Computed values

PBEsol gives the (11-20) surface of FeCo3 (space group P-6m2) (6.1 Å film) a surface formation energy of 2.8 J m⁻².